First-principles data

MoZnGa2 (#139) by DFT-r2SCAN → R(450 nm) 51 %, R(550 nm) 51 %, R(633 nm) 47 %, R(650 nm) 46 %
Rb2PuBr2Cl4 (C2/m) by r2SCAN+U → minimum Pu–Cl interatomic distance 2.60 Å, minimum Pu–Br interatomic distance 2.77 Å, minimum Rb–Cl interatomic distance 3.42 Å
ScPtAg2 (#139) by DFT-r2SCAN → Fermi-level density of states g(EF) in the presence of SOC 0.34 per eV per atom
DyBi2O4Cl (#123) by DFT-HSE06 (remark: 4f levels left out) → theoretical direct band gap 2.77 eV, theoretical fundamental gap including spin–orbit effects 2.25 eV, theoretical smallest direct gap including spin–orbit coupling (SOC) 2.62 eV
BaAg2TiF8 (#10) by DFT-r2SCAN → theoretical direct band gap 2.27 eV
Sc6SnTe5 (#12) by r2SCAN+rVV10 → plasma energy ħω_p 3.73 eV, √⟨v_F²⟩ 4.73 ×10⁵ m/s, resistivity–mean free path product (ρλ) 17.7 ×10⁻¹⁶ Ω m², minimum plasma frequency 3.46 eV, plasma frequency along the direction where it is highest 3.87 eV, resistivity–mean free path product along the best axis 16.6 ×10⁻¹⁶ Ω m²
ZrCuGa (#44) by DFT-r2SCAN → DOS(EF) 0.54 per eV per atom
La2CuAu4Al3 (#115) by DFT-r2SCAN → occupation n_5d per Au atom 9.6, mean energy of the filled gold 5d states measured from the Fermi level -5.28 eV, occupation n_3p per Al atom 2.4, mean energy of the filled aluminum 3p states measured from the Fermi level -2.89 eV